Simulation summary

With r2SCAN, from the Fermi surface, we obtain for Pd3HgTl2 (P6/mmm, hexagonal) a mean plasma frequency of 5.53 eV. Calculations on Y5Pt2 (C2/c, monoclinic) with r2SCAN, from the Fermi surface yield a mean plasma frequency of 1.92 eV. With r2SCAN, from the Fermi surface, we obtain for Ba3Ni4P4H2 (P4mm, tetragonal) a mean plasma frequency of 3.93 eV. With r2SCAN, from the Fermi surface, we obtain for Cs2Nb3Sn5Br (R-3m, rhombohedral) a mean plasma frequency of 3.25 eV. With r2SCAN, from the Fermi surface, we obtain for CsCl-type ScRu a mean plasma frequency of 7.64 eV. Calculations on Th3In (Pm-3m, cubic) with r2SCAN, from the Fermi surface yield a mean plasma frequency of 4.24 eV. With r2SCAN, from the Fermi surface, we obtain for ThPtCd (P-62m, hexagonal) a mean plasma frequency of 3.94 eV. With r2SCAN, from the Fermi surface, we obtain for Ba3SnN (P63/mmc, hexagonal) a mean plasma frequency of 2.07 eV.